Computed values

Al on Hf's site in amorphous Hf41Si11N48 (mean over sites) was studied in r²SCAN (remark: not checked against measurements; a learned potential made the glass; some hops end in hardly any well; sites were chosen for an easy hop of the host's atom), where its activation barrier for a jump into an adjacent vacant Hf site equals 0.63 eV.
Within RPBE on r2SCAN geometries, substitutional ruthenium on an hafnium site in a-Hf41Si11N48 (mean over sites) (remark: not checked against measurements; a learned potential made the glass; the electronic state varies in some hops; some hops don't start from their lowest state; sites were chosen for an easy hop of the host's atom) is found to have an activation barrier for a jump into an adjacent vacant Hf site of 1.15 eV.
substitutional rhodium on an hafnium site in a-Hf41Si11N48 (mean over sites) was studied in r²SCAN (remark: not checked against measurements; a learned potential made the glass; some hops don't start from their lowest state; sites were chosen for an easy hop of the host's atom), where its activation barrier for a jump into an adjacent vacant Hf site equals 0.87 eV.